CaFe2P2 (I4/mmm), (100) face, 7.6-Å-thick slab by DFT-PBEsol => density of states within about 0.2 eV of the Fermi level 0.721 states/eV per atom, spin polarisation near the Fermi level -24.06 %, largest spin moment on one atom 0.925 μB